DFT results

Ra3Si6O9N4 (space group P3) by DFT (r2SCAN) -> 3p-projected electron count per Si site in the occupied bands 1.0, mean energy of the filled silicon 3p states measured from the valence band edge -4.67 eV, 2p-projected electron count per O site in the occupied bands 5.2, mean energy of the filled oxygen 2p states measured from the valence band edge -2.66 eV, 2p-projected electron count per N site in the occupied bands 4.6, mean energy of the filled nitrogen 2p states measured from the valence band edge -3.41 eV
NiPd2S2 (nickel palladium sulfide) (space group Ibam) by DFT (r2SCAN) -> 3d-projected electron count per Ni site in the occupied bands 8.8, occupied Ni 3d band center relative to the Fermi level -2.44 eV, 4d-projected electron count per Pd site in the occupied bands 9.1, occupied Pd 4d band center relative to the Fermi level -3.20 eV, 3p-projected electron count per S site in the occupied bands 4.4, occupied S 3p band center relative to the Fermi level -5.38 eV
ordered Ba1.5Ca0.5SnO3 (space group P-3m1) by DFT (r2SCAN) -> 5p-projected electron count per Ba site in the occupied bands 5.9, mean energy of the filled barium 5p states measured from the valence band edge -12.02 eV, 5s-projected electron count per Sn site in the occupied bands 1.3, mean energy of the filled tin 5s states measured from the valence band edge -4.84 eV, 5p-projected electron count per Sn site in the occupied bands 1.5, mean energy of the filled tin 5p states measured from the valence band edge -2.54 eV
K2Sr2PuO6 (potassium strontium plutonium oxide) (space group C2/m) by r2SCAN+U -> 2p-projected electron count per O site in the occupied bands 4.9, mean energy of the filled oxygen 2p states measured from the valence band edge -2.28 eV
intermetallic TbCd (space group Pm-3m) by DFT (r2SCAN) -> 5d-projected electron count per Tb site in the occupied bands 2.5, occupied Tb 5d band center relative to the Fermi level -1.64 eV, 4d-projected electron count per Cd site in the occupied bands 9.9, occupied Cd 4d band center relative to the Fermi level -8.95 eV
intermetallic Sc4Ru2CuIn (space group R-3m) by DFT (r2SCAN) -> 5s-projected electron count per In site in the occupied bands 1.2, occupied In 5s band center relative to the Fermi level -6.41 eV, 5p-projected electron count per In site in the occupied bands 2.7, occupied In 5p band center relative to the Fermi level -2.46 eV
Zn12InAl6 (space group R-3m) by DFT (r2SCAN) -> 3d-projected electron count per Zn site in the occupied bands 10, occupied Zn 3d band center relative to the Fermi level -7.86 eV, 5s-projected electron count per In site in the occupied bands 1.7, occupied In 5s band center relative to the Fermi level -5.48 eV, 5p-projected electron count per In site in the occupied bands 2.5, occupied In 5p band center relative to the Fermi level -3.46 eV
V3CAs (space group Cmcm) by DFT (r2SCAN) -> 4p-projected electron count per As site in the occupied bands 3.8, occupied As 4p band center relative to the Fermi level -4.89 eV
BaMn2P2 (barium manganese phosphide) (space group I4/mmm) by DFT (r2SCAN) -> 5p-projected electron count per Ba site in the occupied bands 6.0, mean energy of the filled barium 5p states measured from the valence band edge -13.85 eV, 3d-projected electron count per Mn site in the occupied bands 5.6, mean energy of the filled manganese 3d states measured from the valence band edge -2.99 eV, 3p-projected electron count per P site in the occupied bands 4.5, mean energy of the filled phosphorus 3p states measured from the valence band edge -2.97 eV
LiTlPu2Te4 (lithium thallium plutonium telluride) (space group Cm) by r2SCAN+rVV10 -> 6s-projected electron count per Tl site in the occupied bands 1.9, mean energy of the filled thallium 6s states measured from the valence band edge -4.54 eV, 6p-projected electron count per Tl site in the occupied bands 1.0, 6d-projected electron count per Pu site in the occupied bands 2.1, 5f-projected electron count per Pu site in the occupied bands 5.4, mean energy of the filled plutonium 5f states measured from the valence band edge -0.70 eV
CaPaNb2O8 (calcium protactinium niobium oxide) (space group I-4) by DFT (r2SCAN) -> 2p-projected electron count per O site in the occupied bands 4.8, mean energy of the filled oxygen 2p states measured from the valence band edge -5.72 eV
C13H15BrNO5Re (space group P-1) by r2SCAN+rVV10 -> 2p-projected electron count per C site in the occupied bands 2.7, mean energy of the filled carbon 2p states measured from the valence band edge -5.25 eV, 2p-projected electron count per O site in the occupied bands 4.5, mean energy of the filled oxygen 2p states measured from the valence band edge -5.35 eV, 4p-projected electron count per Br site in the occupied bands 5.6, mean energy of the filled bromine 4p states measured from the valence band edge -1.21 eV